{"formula": "AlPt", "sg": "P213, no. 198", "case": "free-standing wire, 0.59 nm across and running along [111],, 16 atoms per unit cell, composition Al8Pt8", "xc": "r²SCAN", "remark": "not checked against measurements; partly reconstructed from the ideal cut", "formation energy per atom relative to the parent bulk crystal at 0 K [eV atom⁻¹]": 1.164, "energy relative to bulk, normalised to the nominal surface area (T = 0 K) [J/m^2]": 1.90}
{"formula": "rhodium metal", "sg": "Fm-3m, no. 225", "case": "unsupported 0.76-nm-thick nanosheet with (100) faces, made, 4 monolayers", "xc": "PBEsol on rescaled r²SCAN geometries", "remark": "not checked against measurements", "formation energy per atom relative to the parent bulk crystal at 0 K [eV atom⁻¹]": 0.642, "energy relative to bulk, normalised to the nominal surface area (T = 0 K) [J/m^2]": 2.88}
{"formula": "Ir", "sg": "Fm-3m", "case": "free-standing 0.84 nm diameter [100] nanowire, 15 atoms per repeat", "xc": "PBEsol on rescaled r²SCAN geometries", "remark": "not checked against measurements; the relaxation wasn't fully converged", "formation energy per atom relative to the parent bulk crystal at 0 K [eV atom⁻¹]": 1.588, "energy relative to bulk, normalised to the nominal surface area (T = 0 K) [J/m^2]": 3.78}
{"formula": "nickel monoaluminide", "sg": "Pm-3m, no. 221", "case": "free-standing wire, 0.79 nm across and running along [100],, 12 atoms per unit cell, composition Al6Ni6", "xc": "PBEsol on rescaled r²SCAN geometries", "remark": "not checked against measurements", "formation energy per atom relative to the parent bulk crystal at 0 K [eV atom⁻¹]": 0.858, "energy relative to bulk, normalised to the nominal surface area (T = 0 K) [J/m^2]": 2.32}